formula & space group & case & theory & elastic strain energy [meV atom⁻¹] & uniaxial stress (tension positive) [GPa] \\
\hline
Au$_8$In & I4/mmm & uniaxial strain ε = -0.75% along [110] & DFT (r2SCAN) & 0.062 & -0.153 \\